DFT (r2SCAN) run on GaZnZr [P63/mmc] finished: nearest-neighbour Zn–Ga distance = 2.46 Å, nearest-neighbour Zr–Zn distance = 2.95 Å
DFT (r2SCAN) run on Cu6GeSi [P4/mmm] finished: nearest-neighbour Cu–Cu distance = 2.53 Å, nearest-neighbour Cu–Si distance = 2.53 Å, nearest-neighbour Cu–Ge distance = 2.57 Å
DFT (r2SCAN) run on KCu7CdO8Se2Cl9 [C2/m] finished: nearest-neighbour O–Se distance = 1.70 Å, nearest-neighbour Cu–O distance = 1.89 Å, nearest-neighbour Cu–Cl distance = 2.42 Å, nearest-neighbour Cd–Cl distance = 2.59 Å, nearest-neighbour K–Cl distance = 3.15 Å
DFT (r2SCAN) run on Ag2Mg10Y [Fmmm] finished: nearest-neighbour Mg–Ag distance = 2.84 Å, nearest-neighbour Mg–Mg distance = 2.87 Å, nearest-neighbour Y–Mg distance = 3.46 Å
DFT (r2SCAN) run on Pt9NbMg2 [P4/mmm] finished: nearest-neighbour Mg–Pt distance = 2.75 Å, nearest-neighbour Nb–Pt distance = 2.77 Å, nearest-neighbour Pt–Pt distance = 2.77 Å
r2SCAN+rVV10 run on Cd2SiTe4 [I-42m] finished: nearest-neighbour Si–Te distance = 2.52 Å, nearest-neighbour Cd–Te distance = 2.83 Å
r2SCAN+U run on Tc2CoBa3O9 [C2/m] finished: nearest-neighbour Tc–O distance = 1.89 Å, nearest-neighbour Co–O distance = 2.09 Å, nearest-neighbour Ba–O distance = 2.83 Å
DFT (r2SCAN) run on CrIrPt2 [P4/mmm] finished: nearest-neighbour Cr–Ir distance = 2.72 Å, nearest-neighbour Pt–Pt distance = 2.72 Å
DFT (r2SCAN) run on Cr2Th3N6 [I4/mmm] finished: nearest-neighbour Cr–N distance = 1.94 Å, nearest-neighbour Th–N distance = 2.33 Å
DFT (r2SCAN) run on SnNi2Nb2 [Cmmm] finished: nearest-neighbour Ni–Ni distance = 2.44 Å, nearest-neighbour Ni–Sn distance = 2.56 Å, nearest-neighbour Nb–Ni distance = 2.60 Å
DFT (r2SCAN) run on Mo2PbTl2O8 [R-3m] finished: nearest-neighbour Mo–O distance = 1.74 Å, nearest-neighbour Pb–O distance = 2.61 Å, nearest-neighbour Tl–O distance = 2.63 Å
r2SCAN+rVV10 run on ZnAcCsSe3 [Cmcm] finished: nearest-neighbour Zn–Se distance = 2.43 Å, nearest-neighbour Ac–Se distance = 3.07 Å, nearest-neighbour Cs–Se distance = 3.65 Å